Simulation summary

formula	symmetry	system	functional	median mean free path Λ of thermal energy carriers [nm]	median v_g of heat-carrying phonons [km s⁻¹]	median relaxation time of heat-carrying phonons [ps]
Cu2BeGeTe4	I-4, tetragonal	at a temperature of 600 K	r²SCAN+rVV10	76	2.1	32